First-principles data

According to DFT-PBEsol, HfTiZnCu (P4mm) has a directionally averaged resistivity–mean free path product of 16.29 10⁻¹⁶ Ω m², a ρλ figure of merit for basal-plane transport of 13.53 10⁻¹⁶ Ω m², a ρ_0 × λ (∥ c) of 27.55 10⁻¹⁶ Ω m², a ν (Hill average) of 0.314, a longitudinal sound speed in the polycrystalline material of 4.645 km s⁻¹ and a transverse acoustic velocity v_T in polycrystalline form of 2.417 km s⁻¹.